| formula | case | method | remark | result |
|---|---|---|---|---|
| an extra Ni atom in hydrogenated amorphous silicon carbonitride (SiCN:H) with 21% H | charge 0, mean over cells | PBEsol on r2SCAN geometries | not checked against measurements; the glass is a bond-switching model; the guest binds to a flaw of the glass in some cells | energy barrier to migrate 10 Å from the most stable site 2.16 eV |
| reaction Rh(Me-amd)(CO)* → Rh(Me-amd)* + CO* on Si-terminated MnP-type RhSi(011) (axes b < a < c) precovered with 15.2 Si per nm² | 1.58 nm² cell, Me-amd: N,N'-dimethylacetamidinate | RPBE//rev-vdW-DF2 | the barrier may be far too high, as the path may not begin at the reactant's lowest pose; the surface itself rearranges | ETS(covered) − ETS(clean), both relative to the gas phase -1.07 eV |
| GaAs(110), with one OH on each top Ga and one H on each top As | band of the bend of OH bonded to Ga (4 modes per cell) at the reacting site before the step O-H* + SiMe3(NMe2) → O-SiMe3* + HNMe2, 1.4 nm² cell | PBEsol | not checked against measurements | IR intensity per cell with the field normal to the surface 73 km/mol |
| clean Si0.75Ge0.25(001)-2×1 | band of the scissor of SiH2 bonded to Si (mixed with the scissor of SiH2 bonded to two Si; one mode per cell) at the reacting site after the step Si2H6(g) → Si2H5* + H* (at the two atoms of one dimer (bare Si and bare Si)), 2.4 nm² cell | r2SCAN+rVV10 | not checked against measurements; the product may have lower forms | IR intensity per cell with the field normal to the surface 1.2 km/mol |
| clean (10-10) surface of GaN | C atom (bonded to 3 H and In; C-In 2.17 Å) of intact adsorbed InMe3, 1.01 nm⁻² coverage | HSE06 ΔSCF on r2SCAN+rVV10 geometries | its lab check passed, but had no case like this; at best metastable, as a reacted form is lower | C 1s core ionization energy (relative to the vacuum level of the surface with no adsorbate, calibrated using one experimental peak) 288.26 eV |
| alpha-quartz GeO2 | Si_Ge-Y_Ge pair, charge -1, C1 symmetry, local vibrational mode: the 4th highest of 7, in a phonon gap | r²SCAN | the structure may be metastable in r2SCAN; may lie within the host's longitudinal optical band | fraction of the mode's kinetic energy on a nearby Ge atom (smaller contribution of 2 such atoms) 0.02; inclination to the c axis of the motion of the silicon atom in the defect 69 deg |
| fluorosilicate glass (SiOF) with 7% F (modelled as Si36F8O68) | reaction Si-O + H2S → Si-SH + H-O of one molecule with one Si-O bond, at one 1.59 Å bond picked as typical, with the attacked Si bonded to 1 F and 3 O, and the leaving O to 2 Si at an angle of 153° to the bond | transition-state theory on r2SCAN+rVV10 | not checked against measurements; the glass is a bond-switching model; rough, as the saddle's unstable mode wasn't resolved; the attacked bond doesn't fully break; no tunnelling or back reaction | pre-exponential factor including the ZPE term at 900 °C (log10 of the value in s⁻¹) 11.5 |
| the reaction 4 W(s) + B2H6(g) → 2 W2B(s) + 3 H2(g) | - | r2SCAN+rVV10//rev-vdW-DF2 | not checked against measurements | E_elec(products) − E_elec(reactants) -1.57 eV; Gibbs free energy of reaction at 200 °C and 1 bar partial pressure of each gas -2.99 eV; Gibbs free energy of reaction at 300 °C and 1 bar partial pressure of each gas -3.21 eV; Gibbs free energy of reaction at 400 °C and 1 bar partial pressure of each gas -3.43 eV |
| one H2S molecule on free-standing monolayer h-BN with a 16-atom hole (four rings, fused as in pyrene) whose 10 rim atoms each carry one H | the relaxed defect's two sides differ, and one is called the upper | HSE06-D3(BJ) on r2SCAN+rVV10 geometries | r2SCAN+rVV10 missed its lab check on the few such cases measured | adsorption energy in the physisorption well on the upper side, negative if bound -0.310 eV |
| non-crystalline In–Ga–Zn oxide with [In]:[Ga]:[Zn] = 5:1:6 | metal with a share of the trapped electrons at an O vacancy holding one H (charge -1; with two electrons trapped on metals) | r2SCAN ΔSCF | not checked against measurements; a learned potential made the glass; without the cell's charged background, about 0.2 eV higher per unit of positive charge; most sites may ionize in a larger cell; some sites aren't minima in HSE06; some sites include a lasting rearrangement of the glass; most sites are probably less stable than at charge +1 | In 3d core-level shift (CLS) averaged over 29 In sites and referenced to the mean In binding energy in the defect-free film -0.36 eV; minimum In 3d core-level binding-energy shift over 29 In sites (relative to the In mean in the defect-free film) -0.96 eV; Eb(In 3d, highest of 29 In sites) − Eb(In 3d, defect-free film mean) 0.20 eV; In 3d BE shift vs. the defect-free film's In mean (average of the 10 sites with 3 O as bonded neighbors) -0.31 eV; In 3d core-level binding energy shift relative to the In average in the defect-free film, averaged over the 5 sites bonded to 3 O and 1 H -0.40 eV; In 3d BE shift vs. the defect-free film's In mean (average of the 11 sites with 4 O as bonded neighbors) -0.39 eV |
| Ta at the Σ5 (310)[001] symmetric tilt grain boundary in bcc W | substituting on the most open W site, one solute atom per 0.79 nm² | r²SCAN | this method missed its lab check | energy of the segregated solute minus that of the solute on a substitutional site in bulk W -0.12 eV |
| amorphous InGaZnO4 (cooled at 3 K/ps) | In atom (neighbours O at 2.06, 2.08, 2.14, 2.22 and 2.34 Å; nearest metal Ga at 3.03 Å; 4.93 Å from the defect) at an O vacancy holding one H (charge 0; as H on metal; the missing O was bonded to 2 In and 1 Zn; nearest metals In at 1.9 Å, In at 2.1 Å, Zn at 2.1 Å, Ga at 3.3 Å and Zn at 3.4 Å) | HSE06 on r2SCAN geometries | a learned potential made the glass; it may ionize in a larger cell; this form is never the stable one in HSE06 | s-projected atomic spin population (PAW sphere) 0.005 electrons; p component of the local spin magnetization in the PAW sphere 0.001 electrons; d contribution to the atomic spin moment inside the PAW sphere 0.000 electrons |